DFT results

Calculations on a surface Cu atom (bonded to 9 Cu, and to Mo of the adsorbate; 0.1 Å below the adsorbate-free surface's top heavy atom) beside the adsorbed product of the step MoOCl4 → MoOCl3* + Cl* on adsorbate-free Cu (111) facet (coverage = 1.14/nm2) with r²SCAN+rVV10 (remark: may be in another magnetic state; the product may have lower forms) yield a length of the shortest copper–copper bond of 2.42 Å, a largest bond length d(Cu–Cu) of 2.60 Å and a distance from surface Cu to the bonded Mo atom of the adsorbate of 2.46 Å.